{"compound": "tetragonal GaCuDy2", "space_group": "P4/mmm", "system": "-1.5% uniaxial strain along [001]", "method": "DFT (PBEsol)", "remark": "not the ground state", "near-Fermi-level density of states (DOS, window half-width ≈ 0.2 eV) [states/eV per atom]": 4.785, "Fermi-surface average of v_F [10⁵ m/s]": 0.590, "spin polarisation near the Fermi level [%]": -84.90, "highest spin moment of any atom [μB]": 4.676, "E_strain [meV atom⁻¹]": 0.728, "σ_uniaxial (tensile > 0) [GPa]": -0.746}
{"compound": "monoclinic SnTiZrHfS8", "space_group": "P2/m", "method": "DFT (LDA)", "near-Fermi-level density of states (DOS, window half-width ≈ 0.4 eV) [states/eV per atom]": 0.143}
{"compound": "orthorhombic Pb4SSe2Te", "space_group": "F222", "method": "MS1", "remark": "doubtful: it includes the strain energy of another functional's geometry", "ΔE_f [eV atom⁻¹]": -0.43}
{"compound": "orthorhombic ZnCu2GeSTe3", "space_group": "Aem2", "method": "DFT (PBEsol)", "volume per atom [Å³ per atom]": 24.4}